DFT results

- W/TiN/W via interface, bcc (110) on both sides, with ≈5 Å of melt-quenched TiN, lowest-energy structure of 3 small-cell samples, stack written from bottom to top, close-packed directions parallel: LAK + Landauer transport (remark: the same calculation in r2SCAN missed its lab check on sharp joins of pure metals; a learned potential made the glass; the film has reacted with the leads) specific resistance 3.88 fΩ m², average reflection probability R 73.1 %, Landauer–Büttiker conductance per unit area 0.1885 ×10¹⁵ S/m²
- Σ17 (223) twin boundary in B20 CoSi: LDA + Landauer transport (remark: the same calculation in r2SCAN missed its lab check on pure metals' clean boundaries; a lower structure may exist; sensitive to the cell, as the crystal has few channels; its magnetic state is unsure) specific resistance 17.5 fΩ m², average reflection probability R 58.3 %, Landauer–Büttiker conductance per unit area 0.03330 ×10¹⁵ S/m²
- (31-44) twinning boundary in Ti (hcp): r²SCAN + Landauer transport (remark: this method missed its lab check; its magnetic state is unsure) specific resistance 2.51 fΩ m², average reflection probability R 61.0 %, Landauer–Büttiker conductance per unit area 0.2431 ×10¹⁵ S/m²
- (20-21)[1-210] symmetric tilt grain boundary of hcp Hf: LAK + Landauer transport (remark: the same calculation in r2SCAN missed its lab check) specific resistance 1.83 fΩ m², average reflection probability R 48.1 %, Landauer–Büttiker conductance per unit area 0.2633 ×10¹⁵ S/m²